First-principles data

crystal, symmetry, system, method, remark, vacuum work function [eV]
β-WP₂ (100) surface, -, 9.5 Å thick layer, r²SCAN, -, 4.82
TiVGe, I4/mmm, "(001) surface, 13.8 Å film", optB88-vdW, -, 3.71
HfCrN (100) surface, P4/nmm, 4.6 Å thick layer, r²SCAN, doubtful, 3.77
La6IrSn2, P-62m, "(10-10) surface, 22.0 Å film", HSE06, -, 2.46
CrAl₁₂, -, "slab cut parallel to the (001) plane, t ≈ 8 Å, outermost Al atoms replaced with Ga", rMS-RPBEl, -, 4.08
K2NiCl4, I4/mmm, "(001) surface, 15.0 Å film", AM05, doubtful, 3.90
Ir₂Ni₅Ga (110) surface, Fmmm, 6.3 Å thick layer, HSE06, doubtful, 4.62
Pd8AuIn2, C2/m, "(001) surface, 18.1 Å film", r²SCAN, -, 4.47
Hf₂NiGe₂ (010) surface, C2/m, 5.9 Å thick layer, SG4, -, 4.22
V₂Pt (110) surface, I4/mmm, 9.3 Å thick layer, HSE06, -, 4.38
Y₃GeTe₂ (100) surface, Immm, 6.3 Å thick layer, HSE06, -, 3.37
PtGaGe (110) surface, F4̄3m, 4.2 Å thick layer, r²SCAN, -, 4.68
Ta₅Ga₃ (101) surface, I4/mcm, 11.3 Å thick layer, HSE12s, -, 4.29
Ca₂MgRh₂ (100) surface, P4/mbm, 6.9 Å thick layer, TM, -, 3.05
Pd₇BiTe₂ (100) surface, I4/mmm, 8.7 Å thick layer, PBEsol, -, 4.54
Cd₆SSe₅ (100) surface, Cmmm, 8.4 Å thick layer, LDA, -, 5.45
NbPd, -, "(100) film, about 9 Å thick (on the ordered crystal's own axes), with V for the outermost Nb", PBEsol, -, 4.42
Ag₂Cu₅ (100) surface, I4/mmm, 6.9 Å thick layer, MGGAC, -, 4.26
HfCoGe₂ (101) surface, P4/nmm, 10.4 Å thick layer, HSE06, -, 4.80
VWMoGe₆ (100) surface, Fmm2, 7.0 Å thick layer, r2SCAN+rVV10, -, 4.27
CoAu3Al6, P3m1, "(11-20) surface, 6.3 Å film", r²SCAN, -, 4.69
YMn2Ga4, I4/mmm, "(101) surface, 8.0 Å film", PBEsol, -, 4.67
BaPb₃, -, "slab cut parallel to the (0001) plane, t ≈ 14 Å, outermost Pb atoms replaced with Sb", r2SCAN+rVV10, -, 3.45
FeIr3Ga2, P4/mmm, "(101) surface, 8.5 Å film", HSE06, -, 4.23